Calculated properties

orthorhombic Cr3C2 by r²SCAN -> avg. Im ε_inter for λ from 800 to 2500 nm 39
GaZn3Sr2Ge4 [P-4m2, tetragonal] by r²SCAN -> avg. Im ε_inter for λ from 800 to 2500 nm 14
InPtGe [R-3m, rhombohedral] by r²SCAN -> avg. Im ε_inter for λ from 800 to 2500 nm 28
AlPd15Hf4 [P4/mmm, tetragonal] by r²SCAN -> avg. Im ε_inter for λ from 800 to 2500 nm 15